Computed values

Within HSE06, substitutional C on the Si site with added H near the SiO2/4H-SiC{0001} interface (d = 0.8 Å into 4H-SiC, interface 1: SiO2/Si-face 4H-SiC(0001)) (remark: one site in one model; not checked against measurements) is found to have a binding energy (positive if bound) relative to interstitial H 7.0 Å into the 4H-SiC (Fermi level at the CBM of 4H-SiC) of 2.39 eV.